DFT results

| formula | system | theory | remark | initial-state O 1s XPS shift (std. dev. over atoms) [eV] | minimum minus mean O 1s binding energy in the initial-state approximation [eV] | maximum ΔE_B(O 1s) (initial-state, relative to the atoms' mean) [eV] |
|---|---|---|---|---|---|---|
| a-InGaZnO (In:Ga:Zn = 1:3:2) | 96 O atoms, pristine, quenched model 6 | DFT-r2SCAN | not checked against measurements; a learned potential made the glass | 0.35 | -1.08 | 0.85 |